First-principles data

Formula, Symmetry, Theory, Bulk modulus B [GPa]
SrCu2O2, I41/amd, r²SCAN+U, 84
LiV4O10, Pmn21, r²SCAN+U, 55
Sc5NbN4, C2/m, DFT-r2SCAN, 154
Y2SiSe, Cmcm, DFT-r2SCAN, 84
AgCr2Se4, Fd-3m, DFT-r2SCAN, 72
YHf2Ru3, P4/mmm, DFT-PBEsol, 178
YHfNi, P4/nmm, r²SCAN+rVV10, 93
SrGa2P2, R-3m, r²SCAN+rVV10, 69
antifluorite Li2Te, -, r²SCAN+rVV10, 28
CdIn2SnP4, I-42m, r²SCAN+rVV10, 69
Dy2Co5B4, Fmmm, DFT-r2SCAN, 196
MgNb4VO12, P1, r²SCAN+U, 109
Hf3Al3C5, P63/mmc, DFT-r2SCAN, 213
Y3RuGe2, Pnma, DFT-PBEsol, 82
CeCd(PO4)2, I-4m2, r²SCAN+rVV10, 142
Ca2VO3, C2/m, r²SCAN+U, 135